First-principles data

monoclinic HfO2, S incorporated on the O sublattice, charge +3, spin 1/2, on the O site with 3 Hf at a mean 2.08 Å, about C1 symmetry, nucleus: S with 2 O at 1.70 to 1.98 Å and 3 Hf at 2.49 to 2.84 Å, part of the defect and with the most spin; DD-PBE0 on HSE06 geometries (remark: this charge is never the stable one); site spin magnetisation (Voronoi-cell integration) 0.494 electrons
amorphous multicomponent oxide with In, Ga and Zn cations in a mole ratio of 10:1:1, O atom (neighbours Ga at 1.87 Å (which has 4 O), In at 2.09 Å (5 O), In at 2.10 Å (4 O); 2.35 Å from the defect) at an O vacancy (charge 0; the missing O was bonded to 3 In; nearest metals In at 1.7 Å, In at 2.1 Å, In at 2.1 Å, In at 3.1 Å and In at 3.6 Å); DFT (r2SCAN) (remark: not checked against measurements; a learned potential made the glass; with the core hole its sign may differ); O 1s binding energy shift without final-state effects, relative to the O average in the defect-free film 0.22 eV; initial-state O 1s core-level shift (CLS) from the same atom's binding energy in the pristine structure 0.38 eV
Mn impurity at the Σ9 (221)[1-10] symmetric tilt grain boundary in face-centered cubic Cu, substitutional at the most compressed Cu site, one solute per 0.77 nm²; DFT (r2SCAN) (remark: this method missed its lab check); segregation energy relative to a substitutional site in bulk Cu (negative = favorable segregation) 0.05 eV
clean Si(001)-(2×1) surface with rebonded SB step edges, reaction SiHCl3(g) → SiCl3* + H* (dissociative adsorption) at two neighbouring rebonded atoms at a step's foot (bare Si and bare Si), 4.73 nm² supercell; r2SCAN+rVV10 (remark: this method missed its lab check on barriers; a structure isn't fully relaxed; the steps were kept buckled, though a level form with spins is lower in some methods); activation energy from the adsorbed state 0.09 eV; transition-state energy relative to the separated reactants -0.38 eV; reverse activation energy 2.31 eV; overall activation energy, largest rise from any state to a later one 0.09 eV
amorphous In-Ga-Zn oxide (In:Ga:Zn = 1:2:1), O atom (bonded to 1 In, 1 Ga and 1 Zn at 1.83 to 2.07 Å), defect-free, quenched sample 1; LAK on r2SCAN geometries (remark: such values missed their lab check; a learned potential made the glass); oxygen-17 quadrupolar coupling C_Q 4.09 MHz
CHCC(CH)CHC(ads) → CHCCHC(ads) + CHC(ads) on Ru(10-15); rev-vdW-DF2 (remark: this method missed its lab check); activation energy (Ea) relative to the adsorbed reactant state 0.39 eV
gaseous Ga(dmae), name: (2-dimethylaminoethoxo)gallium; ωB97M-V//ωB97X-D3(BJ) (remark: not checked against measurements); IP_vert 7.97 eV; adiabatic ionization energy (AIE) 7.59 eV
gas-phase reaction HfI4 + SiF(OSiH3)3 → HfFI3 + SiI(OSiH3)3, second reactant: a molecular model of a fluoride; surface modeled: silica; transition-state theory with Eckart tunneling on ωB97M-V//ωB97X-D3(BJ) (remark: not checked against measurements; another of the model's groups binds in the highest saddle, which may lie too low); log10 k_HPL at 100 °C (k in cm³/molecule/s) -23.3; log10 k_HPL at 200 °C (k in cm³/molecule/s) -21.8; log10 k_HPL at 300 °C (k in cm³/molecule/s) -20.9; log10 k_HPL at 400 °C (k in cm³/molecule/s) -20.2
clean (110) surface of tungsten, reaction WCl5 → WCl4* + Cl* at a full inhibitor layer of (dimethylamino)trimethylsilane (bound by SiMe3(NMe2) → SiC5H14N* + ½ H2; 2.0 per nm²), in-plane cell area 1.48 nm², pressure of the gas 10 Pa; transition-state theory on rev-vdW-DF2//r2SCAN+rVV10 (remark: not checked against measurements; from a constrained structure, not a true saddle; the inhibitors move aside, over an unknown barrier; with estimated vibrations); Arrhenius activation energy at 400 °C, relative to the adsorbed state 0.49 eV; log10 of the first-order rate constant for reaction of the adsorbed species, in s⁻¹, at 400 °C 9.6; log10 of the site-normalised forward rate (s⁻¹) at 400 °C, reverse step neglected 4.0
H loss from cyclo[C(CH2CH3)CH2CH2CH2CH]* to the surface, giving cyclo[C(CH2CH3)CH2CH2CHCH]* + H*, on Ni/Si-terminated NiSi(111); harmonic transition-state theory on optB88-vdW//rev-vdW-DF2 (remark: the same calculation in rev-vdW-DF2 missed its lab check on barriers); lg(k_fwd/s⁻¹) at 200 °C 1.6; lg(k_fwd/s⁻¹) at 300 °C 3.7; lg(k_fwd/s⁻¹) at 400 °C 5.2; 300 °C reverse rate constant per site at unit coverages, log10(k/s⁻¹) -2.2; log10 of the reactive sticking probability at 300 °C -0.8
β-Si3N4, Mg incorporated on the Si sublattice, spin state with total moment 1 μB for defect charge -1 and 0 μB for defect charge -2; HISS (remark: such barriers missed their lab check, and real ones can be far lower); Eb (Marcus), hole capture, q = -2 0.20 eV
SiOCH, modeled as methylated amorphous SiO2 with 2.8 Si-CH3 and 1.4 OH per nm², reaction O-H* + Ru(tmm)(CO)3 → O-Ru(CO)3(tmm·H)* (Ru(tmm)(CO)3 = tricarbonyl(trimethylenemethane)ruthenium) at a full inhibitor layer of 1,3-dimethylimidazol-2-ylidene (bound by IMe + H* → C5H9N2*; 0.7 per nm²), surface cell area 1.45 nm²; r2SCAN+rVV10 (remark: not checked against measurements; one patch of a glass that a learned potential made; the slab may have a lower form); ΔE_rxn (separated reactants → adsorbed products) -0.51 eV
a shorted capacitor of wurtzite Al0.67Sc0.33N (0001) between Al(111) electrodes, 6 cation planes thick, ordered alloy with zigzag chains of the rarer cation, fcc Al strained to fit the film, abrupt single-domain model; r2SCAN+rVV10 (remark: not checked against measurements; the film is so thin that its interfaces distort its middle; an electrode reconstructed); out-of-plane polarization Pz of the film's central structure, evaluated at zero field with the nonpolar layered hexagonal phase as the reference 107.6 μC/cm²; displacement field D in the middle of the film 108.5 μC/cm²; εzz at the film center (relative to bulk at the same in-plane lattice) 0.2 %
amorphous multicomponent oxide with In, Ga and Zn cations in a mole ratio of 1:4:1, O atom (bonded to 2 Ga and 1 Zn at 1.82 to 1.90 Å), defect-free, melt-quenched sample 2; HSE06 on r2SCAN geometries (remark: such values missed their lab check; a learned potential made the glass); oxygen-17 quadrupolar coupling C_Q 5.18 MHz
Nb on W's site beside a vacancy of S in free-standing monolayer 2H-WS2; r2SCAN+rVV10 (remark: not checked against measurements); formation energy when neutral (from bcc Nb, bcc W and α-S) 2.37 eV
amorphous phase of InGaZnO4 (270 K/ps quench), O atom (bonded to 3 In and 1 Ga at 1.84 to 2.31 Å), defect-free, melt-quenched sample 4; LAK on r2SCAN geometries (remark: such values missed their lab check; a learned potential made the glass); oxygen-17 quadrupolar coupling C_Q 2.96 MHz
non-crystalline Al2O3 with 7.2 surface OH groups per square nanometer, bis(ethylbenzene)molybdenum adsorbed on a full inhibitor layer of ethanol (bound by EtOH + OH* → C2H5O* + H2O; 5.4 per nm²), in-plane cell area 1.11 nm², pressure of the gas 10 Pa; transition-state theory on r2SCAN+rVV10 (remark: not checked against measurements; crowded by its periodic images; one patch of a glass that a learned potential made; the slab has a lower form; with estimated vibrations); log10(θ) at adsorption-desorption equilibrium for the intact molecule, 250 °C, reactions ignored -8.5
polar orthorhombic (Pca21) ZrO2 with Lu on 6.25% of the cation sites and Nb on 6.25% of the cation sites, stress-free, one quasi-random Zr28Lu2Nb2O64 cell; hybrid DFT (HSE06) (remark: not checked against measurements); computed band gap (counting any defect levels) 4.79 eV
gas-phase dissociation Pt(CO)2(CNMe) → Pt(CO)(CNMe) + CO, CNMe: methyl isocyanide; B2GP-PLYP-D3(BJ)//ωB97X-D3(BJ) (remark: not checked against measurements); ΔE_diss(0 K) 0.87 eV
cleavage of the Si–Si bond in the Si cluster model SiH2(OH)-Si(OH)3 by aqueous HF2⁻, microsolvated by 3 extra waters, 1 mol/L etchant, associative route; LC-ωPBE-D3(BJ)/SMD//B3LYP-D4 (remark: this method missed its lab check; the change with temperature is unreliable; B3LYP-D4 and ωB97M-V disagree, so the saddle may be misplaced); log₁₀(k_TST/s⁻¹) per bond (80 °C, [etchant] = 1 M) -5.0
CaAg (space group Cmcm), axes a < c < b; r2SCAN + Boltzmann transport with electron-phonon scattering (remark: this method missed its lab check); ρa(295 K), phonon-limited 15.1 micro-ohm cm; electrical resistivity due to phonon scattering at 295 K, current along b 13.5 micro-ohm cm; ρph along the c axis at 295 K 7.49 micro-ohm cm; phonon-limited ρ (295 K, from direction-averaged σ) 11.0 micro-ohm cm; EMFP at 295 K (ρλ product / phonon-limited resistivity) 12.2 nm
electron-attachment-induced fragmentation of vapor-phase TaHCl2 into TaCl2⁻ and neutral H; r2SCAN-D4//ωB97X-D3(BJ) (remark: not checked against measurements; a ground state's spin is unsure); thermochemical reaction threshold ΔE(0 K) 1.85 eV
rutile-type TiO2–GeO2 superlattice with (001) interfaces, 1 and 1 cation planes in turn, stress-free, space group Cmmm, the ideal rutile cell's axes a ≤ b; PBEsol on r2SCAN+rVV10 geometries (remark: not checked against measurements); ⟨Z*aa⟩ of O -2.50 e; average Born dynamical charge of O along b -2.50 e; mean cc component of the Born effective charge tensor of O -3.00 e
polar orthorhombic (Pca21) Hf0.5Zr0.5O2 with Ca on 6.25% of the cation sites and Nb on 12.5% of the cation sites, zero stress, single Hf13Zr13Nb4Ca2O64 SQS, homogeneous polarization switching via Pbcm, O ions crossing the cation planes; r2SCAN+rVV10 (remark: this method missed its lab check; real films switch at far lower fields); theoretical intrinsic coercivity from the steepest slope of the polarization-reversal path, forward 16.0 MV/cm; Ec,int from the path's maximum slope, backward direction 18.5 MV/cm
Ti-substituted wurtzite Al0.75Sc0.25N (cation-site fraction 12.5%) with compensating cation vacancies (cation-site fraction 4.17%), unstressed, disorder represented by a single Al28Sc12Ti6N48 quasirandom cell; r2SCAN+rVV10; mean Bader charge on Al atoms 2.50 e; mean Bader charge on Ti atoms 2.05 e; mean Bader charge on Sc atoms 1.89 e; mean Bader charge on N atoms -2.19 e
Ba4Bi3 (space group I-43d), r2SCAN structure; HSE06 + Boltzmann transport with a constant mean free path (remark: the same calculation in r2SCAN missed its lab check; without dispersion, so weakly bound layers or chains may lie too far apart); apparent carrier concentration from the magnitude of the mean Hall coefficient at 295 K 0.380 ×10²² cm⁻³; Hall mobility at 295 K divided by the mean free path in nm 3.71 cm² V⁻¹ s⁻¹
atomic H adsorbed on Rh(111) precovered with 1.9 (Cp) per nm², 1.57 nm² cell; optB88-vdW//rev-vdW-DF2 (remark: the same calculation in rev-vdW-DF2 missed its lab check on clean surfaces); H2(g)-referenced formation energy -0.43 eV
BC_ad → B_ad + Cad on Al3Ti(110) (Al termination); rev-vdW-DF2 (remark: not checked against measurements; the surface itself rearranges); ΔEr (each adsorbed species calculated separately) 1.61 eV
bond scission in CH3CH2CH3* yielding CH3CH2CH2* + H* on hexagonal MoSi2(10-11) terminated by Si atoms; RPBE//rev-vdW-DF2 (remark: not checked against measurements); ΔEr (each adsorbed species calculated separately) -0.01 eV
the gas-phase ion-pair formation e⁻ + CF3OCHF2 → CF3O⁻ + CHF2⁺ + e⁻, parent molecule: difluoromethyl trifluoromethyl ether; ωB97M-V//ωB97X-D3(BJ) (remark: not checked against measurements); thermochemical reaction threshold ΔE(0 K) 8.66 eV
Zr + Os system (two neutral atoms in free space), screened-to-unscreened ratio of the internuclear potential, for the lowest state found; scalar-relativistic r2SCAN (remark: not checked against measurements; r2SCAN's free Zr atom has a configuration that isn't the lowest in CCSD(T); lacks spin-orbit coupling, which matters here); screening function Φ(R = 1.1 Å) 0.00332; screening function Φ(R = 1.2 Å) 0.00214; screening function Φ(R = 1.3 Å) 0.00132; screening function Φ(R = 1.4 Å) 0.000753; screening function Φ(R = 1.5 Å) 0.000367; screening function Φ(R = 1.6 Å) 0.000108
Al-substituted polar orthorhombic Hf0.5Zr0.5O2 with Al on 6.25% of cation sites, having compensating vacancies on 1.56% and uncompensated vacancies on 3.12% of its O sites, zero stress, single Hf15Zr15Al2O61 SQS, homogeneous polarization switching via the tetragonal phase; DFT (PBEsol) (remark: the same calculation in r2SCAN+rVV10 missed its lab check; real films switch at far lower fields); theoretical intrinsic coercivity from the steepest slope of the polarization-reversal path, forward 11.3 MV/cm; Ec,int from the path's maximum slope, backward direction 4.2 MV/cm